First-principles data

When the dissociation of adsorbed Ru(C2H5)F4 into adsorbed Ru(C2H4)F4 and H on Ru(0001) is calculated with optB88-vdW//rev-vdW-DF2 (remark: the same calculation in rev-vdW-DF2 missed its lab check), the forward barrier Ea,fwd, referenced to the adsorbed reactant is 0.83 eV.

When the dissociation of adsorbed MoO(C2H5)Cl2 into adsorbed MoO(C2H4)Cl2 and H on Mo(110) is calculated with RPBE//rev-vdW-DF2, the forward barrier Ea,fwd, referenced to the adsorbed reactant is 0.75 eV.